r²SCAN and HSE06 gives Mn2 O4 Se1 Sr2 (Pnma) a band center of the strongest IR absorption of 468 1/cm, an absolute infrared intensity of the most intense band of 2122 km/mol, an infrared intensity sum of 5540 km/mol and an ωLO,max of 672 1/cm.
r2SCAN meta-GGA gives B1 Be1 Li1 O3 (P1̄) a band center of the strongest IR absorption of 1334 1/cm, an absolute infrared intensity of the most intense band of 1092 km/mol, an infrared intensity sum of 4724 km/mol and an ωLO,max of 1509 1/cm.
r²SCAN and PBEsol+U gives BiMnS2Cl (Pnma) a band center of the strongest IR absorption of 125 1/cm, an absolute infrared intensity of the most intense band of 795 km/mol, an infrared intensity sum of 2265 km/mol and an ωLO,max of 319 1/cm.
r²SCAN+rVV10 and r²SCAN predicts that Ag3NbTe4 (P-43m) has a band center of the strongest IR absorption of 234 1/cm, an absolute infrared intensity of the most intense band of 104 km/mol, an infrared intensity sum of 148 km/mol and an ωLO,max of 236 1/cm.